DFT results

## ZrFe2Si2 (I4/mmm), on the lattice of GdFe2Si2
DFT-PBEsol results
remark: without LO-TO splitting
highest optical phonon frequency at Γ: 407 cm-1